Calculated properties

trigonal IrScH3 (P-3m1)
functional: DFT (r2SCAN)
total mass fraction releasable as H2: 1.26 %

orthorhombic AlLiH4 (Pnma)
functional: DFT (r2SCAN)
total mass fraction releasable as H2: 10.62 %